Calculated properties

According to r²SCAN+rVV10, a surface O atom (bonded to 4 Ga; 1.5 Å below the adsorbate-free surface's top heavy atom) beside reacted BCl3 (split into BCl2 (on Ga and O) and Cl (on Ga)) on bare β-Ga2O3(010) (coverage 0.73 per nm²) (remark: the surface is metastable, as it has a lower form; other products may be lower) has a shortest bond length O-Ga of 1.93 Å and a longest bond length O-Ga of 2.21 Å.